Calculated properties

We ran DFT (LDA) on rhombohedral ZrSi₄Ge₅ [#160] and found that its formation energy per atom is 0.1 eV atom⁻¹.
We ran CHGNet 0.3.0 (machine-learned potential) on Mg5ZnO6 [C2/m] (-3.6% uniaxial strain along [100]) and found that its strain energy Es is 7.694 meV/atom and its uniaxial stress (tension positive) is -7.583 GPa.
When a two-dimensional (2D) nanosheet of WMoTe₂S₂ is calculated with optB88-vdW, the work function is 4.7 eV.
When hexagonal aluminum tungsten nitride AlWN₂ [#194] is calculated with DFT (PBEsol), the DOS within ~0.4 eV of EF is 0.310 states/eV per atom.
We ran optB88-vdW on monoclinic Sn₂SSe₃ [#10] (+3.6% biaxial strain in the (001) plane, other dimensions held) (remark: doubtful: the gap is so narrow that the bands may be inverted) and found that its conduction-band effective mass is 0.07 m_0.
When rhombohedral indium gallium nitride InGa₅N₆ [#146] (+0.8% biaxial strain in the (11-20) plane) is calculated with PET-OMat-S (machine-learned potential), the strain energy Es is 1.664 meV/atom and the ⟨σ∥⟩ (tension positive) is 2.622 GPa.
We ran DFT (PBEsol) on trigonal scandium indium nitride ScInN₂ [#164] and found that its formation energy per atom is -0.9 eV atom⁻¹.
We ran MACE-MPA-0 (machine-learned potential) on monoclinic SbAl₅PAs₅ [#8] and found that its B0 is 70 GPa.